1. Hf2MoRu(110) (space group P4/mmm), slab thickness = 6.8 Å: HSEsol (remark: doubtful: it includes the strain energy of another functional's geometry) surface energy 2.72 J/m²
2. IrRhZnSi(110) (space group F-43m), slab thickness = 10.4 Å: r²SCAN+D3(BJ)+SOC surface energy 1.78 J/m²
3. Mn4CuS8 (space group F-43m), (001) surface, 13.8 Å film: hybrid DFT (HSE06) (remark: not the ground state; doubtful: it includes the strain energy of another functional's geometry) surface energy 0.24 J/m²
4. WAl(111) (space group Fd-3m), slab thickness = 10.8 Å: mBEEF surface energy 2.32 J/m²